At the SevenNet-l3i5 (machine-learned potential) level, trigonal InFeVBr6 in P312, trigonal (remark: not the ground state) shows a second-order elastic constant C44 of 6.20 GPa, a ν_VRH of 0.322, a vL (polycrystal) of 2.648 km/s, a S-wave velocity of the polycrystalline material of 1.356 km/s and a θD from elastic constants of 144.5 K.